First-principles data

rev-vdW-DF2 run on 1T-ZrSe2 finished: energy relative to the R-3m phase = -11.53 meV atom⁻¹